crystal	theory	volume [Å³/atom]
cubic perovskite potassium nickel trifluoride	rVV10	13.2